DFT results

Na$_{4}$Al$_{4}$As$_{3}$P (P1, no. 1) by PET-OMAD-S (machine-learned potential) -> Voigt–Reuss–Hill shear modulus 17.15 GPa, E$_{Hill}$ 44.44 GPa, Poisson's ratio (Hill) 0.296, longitudinal wave speed c$_{L}$ in a polycrystal 4.612 km/s, aggregate shear-wave velocity V$_{S}$ 2.484 km/s, θ$_{D}$ from elastic constants 291.7 K